First-principles data

According to r2SCAN+rVV10, the etch step (*Si)2(*SiH)Si• + COF2(g) → (*Si)2(*SiH)SiF + COF(g) (the dangling bond taking F from COF2) on (2×1) Si(100) with one hydrogen atom chemisorbed on each atom of the surface dimers (1.18 nm² supercell) has a Si–F distance of the newly created bond at the product geometry of 1.62 Å.